With r2SCAN meta-GGA, we obtain for Sc4MgPtCu2 (R-3m) an electric field gradient Vzz at Pt of 9.40 ×10²¹ V/m² and a Pt quadrupolar asymmetry parameter ηQ of 0.00.
With r2SCAN meta-GGA, we obtain for the Mössbauer hyperfine parameters of 193Ir in CoNiIr (Imm2) an Ir quadrupole splitting of -0.80 mm/s, an electric field gradient Vzz at Ir of -5.07 ×10²¹ V/m² and an Ir quadrupolar asymmetry parameter ηQ of 0.38.
With r2SCAN meta-GGA, we obtain for Mg5Ir (C2/m) an electric field gradient Vzz at Ir of 6.53 ×10²¹ V/m², an Ir quadrupolar asymmetry parameter ηQ of 0.70, a magnitude of the Ir quadrupole coupling constant of 129 MHz and a frequency of the uppermost Ir NQR line of 69.5 MHz.
Calculations on a random alloy of Be0.75Mn0.25Se (F-43m) with r2SCAN meta-GGA yield a ΔE_mix of 46.0 meV per atom, an enthalpic interaction parameter of 0.491 eV per shared site, a net magnetic spin moment μ_spin of 0.00 μB per atom and a unit-cell volume increase over the Vegard value of 0.2 %.
With r2SCAN + spin-orbit coupling, we obtain for CrAl3 (I4/mmm) a magnetocrystalline anisotropy energy per unit volume of -0.14 MJ/m³ and an E_MAE of -0.052 meV per magnetic atom.
With r2SCAN meta-GGA, we obtain for Ag2Cr2SiS6 (C2/m) an antiferromagnetic transition temperature of 60 K, a mean-field ordering temperature of 171 K, a magnon bandwidth W of 32 meV, a highest magnon speed of 13 km/s and a lowest spin-wave speed c_min of 3.6 km/s.
Calculations on Sn4GeTe4Se (R3m) with r2SCAN + spin-orbit coupling (remark: The undoped crystal's own electrons and holes change the coefficient by 10 μV/K or more up to 10¹⁸ per cm³ at 300 K, up to 10¹⁹ at 600 K and up to 10²⁰ at 900 K, and the second set's often at heavier doping and lower temperature too. Those values, of which some even have their sign reversed, hang on the gap, and on giving electrons and holes the same relaxation time. r2SCAN usually makes a gap too narrow. HSE06 gives these bands a gap of 0.17 eV) yield an intrinsic Seebeck coefficient along the a axis at 600 K of 3 uV/K, an intrinsic Seebeck coefficient along the a axis at 900 K of 10 uV/K, an undoped thermopower at 300 K with ∇T along c of -282 uV/K, an undoped thermopower at 600 K with ∇T along c of -210 uV/K and an undoped thermopower at 900 K with ∇T along c of -110 uV/K.
Calculations on lithium strontium phosphate (P61) with r2SCAN meta-GGA yield a Li RMS displacement per axis at 298 K of 0.108 angstrom, a Sr RMS displacement per axis at 298 K of 0.091 angstrom, a P RMS displacement per axis at 298 K of 0.074 angstrom and an O RMS displacement per axis at 298 K of 0.103 angstrom.